First-principles data

An In atom (bonded to 5 O and 1 H; to 6 O without the defect; 2.06 Å from the defect) at interstitial H (charge -1; as H on metal; nearest metals Ga at 1.6 Å, In at 2.1 Å, In at 2.7 Å, Zn at 3.3 Å and In at 3.4 Å) in am-InGaZnO4 was studied in LAK on r²SCAN geometries (remark: such values missed their lab check, which had only other elements; a learned potential made the glass; usually not the lowest form at this charge), where its QCC C_Q for In-115 equals -156 MHz.
Edge dislocations with b = 1/2⟨111⟩ in cubic Nb [Im-3m, cubic] (slip vector 1/2⟨111⟩ on (110), line sense along ⟨112⟩, dipole configuration with 25 Å between the two cores) was studied in RPBE on PBEsol geometries (remark: not checked against measurements), where its dislocation line energy (core + elastic) equals 0.612 eV/Å.